First-principles data

According to PET-OMat-S (machine-learned potential), rhombohedral Ga<sub>5</sub>N<sub>2</sub>P<sub>2</sub>As in R3m has a ΔE<sub>f</sub> of -0.18 eV/atom.
At the rVV10 level, ZrTiBr8 in P2 shows a minimum optical phonon frequency ω<sub>min</sub> at the Γ point (imaginary modes negative) of 32.77 cm^-1.
At the MS1 level, SrZn2O3 in Immm (-4.5% biaxial strain in the (001) plane) shows an E<sub>strained</sub> − E<sub>unstrained</sub> of 30.68 meV/atom and an average in-plane stress (tensile positive) of -9.227 GPa.
At the CAM-B3LYP level, rhombohedral BaTa<sub>2</sub>As<sub>2</sub>O<sub>11</sub> in R-3m ((11-20) plane strained biaxially by -1.2%) shows a computed bandgap of 7.61 eV.